Computed values

Q: What does r2SCAN+SOC give for palladium(IV) oxide (P6_3mc)?
A: The spin splitting of the valence band is 3 meV and the energy separation of the spin-split conduction bands is 2 meV.

Q: What does r2SCAN+rVV10 give for C6H12N2O2S (P-1)?
A: The closest H–O contact distance is 0.98 Å, the closest H–N contact distance is 1.02 Å, the closest C–H contact distance is 1.09 Å, the closest C–N contact distance is 1.34 Å, the closest C–O contact distance is 1.43 Å and the closest C–S contact distance is 1.70 Å.

Q: What does DFT (r2SCAN) give for Ho5ErN6 (C2/m)?
A: The energy separation ΔE to the next valence band is 0.00 eV.

Q: What does DFT (r2SCAN) give for AgSe (C2/c)?
A: The Bader partial charge averaged over Ag sites is 0.40 e and the Bader partial charge averaged over Se sites is -0.40 e.

Q: What does DFT (r2SCAN) give for V2Al5 (P4/mbm)?
A: The V 3d electron count per atom (filled states) is 4.0, the occupied V 3d band center relative to the Fermi level is -1.80 eV, the Al 3p electron count per atom (filled states) is 2.2 and the occupied Al 3p band center relative to the Fermi level is -3.47 eV.

Q: What does DFT (r2SCAN) give for Zr3Ga3Al (C2/m)?
A: The orbital-resolved DOS at EF for Zr 4d (eV⁻¹ per Zr atom) is 0.82, the orbital-resolved DOS at EF for Ga 4s (eV⁻¹ per Ga atom) is 0.007, the orbital-resolved DOS at EF for Ga 4p (eV⁻¹ per Ga atom) is 0.13 and the orbital-resolved DOS at EF for Al 3p (eV⁻¹ per Al atom) is 0.10.

Task: estimate the DFT (r2SCAN) result for MgAg5Sb (P4/mmm).
Answer: real part of the relative permittivity at 633 nm -17 and ε2 at 633 nm 10

Task: estimate the r2SCAN shifted to the HSE06 gap result for MgTa2(P2O7)3 (P21/c).
Answer: refractive index n (λ → ∞) 1.68, ε∞ 2.83, real refractive index (589 nm) 1.71, long-wavelength birefringence 0.035, optical anisotropy Δn (589 nm) 0.038 and reciprocal dispersive power 40

Task: estimate the r2SCAN+U result for Cs3La3PuO8 (R-3m).
Answer: ΔE_hull 22 meV atom⁻¹ and ρ_calc 5.96 g cm⁻³

Task: estimate the r2SCAN+rVV10 result for C8H12ClN3O3S (P2_1).
Answer: ΔE_hull 204 meV atom⁻¹, cohesive energy Ec 4.53 eV/atom and ρ_calc 1.68 g cm⁻³

Q: What does DFT (r2SCAN) give for FrCa(CO3)F (P-62m)?
A: The E_f is -2.58 eV/atom.

Task: estimate the r2SCAN+rVV10 result for Mg(H2PO2)2·6H2O (P4_2/nmc).
Answer: calculated minimum vertical gap between the valence and conduction bands 6.22 eV

Q: What does hybrid DFT (HSE06) give for Li2EuSiO4 (P3_121)?
A: The calculated minimum vertical gap between the valence and conduction bands is 2.40 eV.

Q: What does DFT (r2SCAN) give for CaYIrGa (Amm2)?
A: The closest Ir–Ga contact distance is 2.52 Å, the closest Y–Ir contact distance is 2.97 Å and the closest Ca–Ga contact distance is 3.04 Å.

Q: What does r2SCAN+U+rVV10 give for PbVOBr4 (C2)?
A: The closest V–O contact distance is 1.63 Å, the closest V–Br contact distance is 2.53 Å and the closest Pb–Br contact distance is 3.13 Å.

Task: estimate the r2SCAN+rVV10 result for Zn3PI3 (Pm).
Answer: average electron effective mass 0.21 m₀